Simulation summary

Formula, System, Theory, Remark, Result
an adlayer of Cp on Si-terminated CoSi2(111), 1.49 nm² cell, r2SCAN+rVV10//rev-vdW-DF2, "not checked against measurements; a forced packing, past saturation", "adsorbate formation energy averaged over the layer, 6.1 nm⁻², with chemical potentials set by CH4(g) and H2(g) 7.08 eV"
an adlayer of atomic Ti on Si-terminated C49-TiSi2(021) (axes a < c < b), 1.36 nm² cell, optB88-vdW//rev-vdW-DF2, not checked against measurements; the surface itself rearranges, "E_f per adsorbate at 5.2 nm⁻² (average, referenced to bulk Ti) -0.17 eV"
ruthenium (10-11) surface with adsorbed NH, simulation cell of 0.93 nm² in the surface plane, rev-vdW-DF2, "the surface itself rearranges; a forced packing, past saturation", "adsorbate formation energy averaged over the layer, 16.2 nm⁻², with chemical potentials set by NH3(g) and H2(g) 0.35 eV"
layer of N adatoms on the (111) surface of Ni, simulation cell of 0.85 nm² in the surface plane, r2SCAN+rVV10//rev-vdW-DF2, not checked against measurements, "average formation energy per adsorbate at a coverage of 1.2 nm⁻², relative to gas-phase N2 -0.25 eV; average formation energy per adsorbate at a coverage of 4.7 nm⁻², relative to gas-phase N2 -0.22 eV; average formation energy per adsorbate at a coverage of 7.1 nm⁻², relative to gas-phase N2 -0.13 eV"
layer of adsorbed NH2 on Si-terminated hexagonal MoSi2(10-11), simulation cell of 1.07 nm² in the surface plane, optB88-vdW//rev-vdW-DF2, "not checked against measurements; the surface itself rearranges; may be far too high, as forms that rebuild the surface were set aside", "adsorbate formation energy averaged over the layer, 16.9 nm⁻², with chemical potentials set by NH3(g) and H2(g) -0.19 eV"
an adlayer of atomic F on Si-terminated TaSi2(10-12), 1.53 nm² cell, r2SCAN+rVV10//rev-vdW-DF2, not checked against measurements, "average formation energy per adsorbate at a coverage of 0.7 nm⁻², relative to gas-phase F2 -4.07 eV; average formation energy per adsorbate at a coverage of 2.0 nm⁻², relative to gas-phase F2 -4.11 eV; average formation energy per adsorbate at a coverage of 5.9 nm⁻², relative to gas-phase F2 -4.14 eV"
an adlayer of OH on Rh(111), 1.01 nm² cell, r2SCAN+rVV10//rev-vdW-DF2, lies above a mixture of thinner and denser layers in rev-vdW-DF2; the slab's lower magnetic state isn't used, "adsorbate formation energy averaged over the layer, 6.0 nm⁻², with chemical potentials set by H2O(g) and H2(g) -0.16 eV; adsorbate formation energy averaged over the layer, 9.9 nm⁻², with chemical potentials set by H2O(g) and H2(g) -0.10 eV; adsorbate formation energy averaged over the layer, 14.9 nm⁻², with chemical potentials set by H2O(g) and H2(g) 0.20 eV"
an adlayer of atomic P on Al-terminated θ-CuAl2(001), 1.46 nm² cell, optB88-vdW//rev-vdW-DF2, not checked against measurements; lies above a mixture of thinner and denser layers in rev-vdW-DF2, "adsorbate formation energy averaged over the layer, 2.7 nm⁻², with chemical potentials set by PH3(g) and H2(g) -1.52 eV"
an adlayer of atomic N on Al-terminated RuAl(100), 1.07 nm² cell, RPBE//rev-vdW-DF2, not checked against measurements; lies above a mixture of thinner and denser layers in rev-vdW-DF2, "average formation energy per adsorbate at a coverage of 3.7 nm⁻², relative to gas-phase N2 -0.21 eV; average formation energy per adsorbate at a coverage of 5.6 nm⁻², relative to gas-phase N2 -0.18 eV; average formation energy per adsorbate at a coverage of 7.4 nm⁻², relative to gas-phase N2 -0.22 eV; average formation energy per adsorbate at a coverage of 9.3 nm⁻², relative to gas-phase N2 -0.24 eV"
adlayer of atomic Al on Al-terminated γ-TiAl(110), simulation cell of 1.37 nm² in the surface plane, rev-vdW-DF2, not checked against measurements; lies above a mixture of thinner and denser layers in rev-vdW-DF2, "E_f per adsorbate at 2.2 nm⁻² (average, referenced to bulk Al) -0.06 eV; E_f per adsorbate at 4.4 nm⁻² (average, referenced to bulk Al) -0.08 eV; E_f per adsorbate at 6.6 nm⁻² (average, referenced to bulk Al) -0.10 eV; E_f per adsorbate at 13.1 nm⁻² (average, referenced to bulk Al) -0.11 eV; E_f per adsorbate at 15.3 nm⁻² (average, referenced to bulk Al) -0.11 eV"
layer of H adatoms on the (110) surface of Mo, simulation cell of 1.12 nm² in the surface plane, RPBE//rev-vdW-DF2, -, "average formation energy per adsorbate at a coverage of 15.2 nm⁻², relative to gas-phase H2 -0.53 eV; average formation energy per adsorbate at a coverage of 16.9 nm⁻², relative to gas-phase H2 -0.47 eV"
iridium (211) surface with adsorbed CH3O, simulation cell of 1.09 nm² in the surface plane, rev-vdW-DF2, the surface itself rearranges, "average formation energy per adsorbate at a coverage of 12.8 nm⁻², relative to gas-phase CH4, H2O and H2 1.65 eV"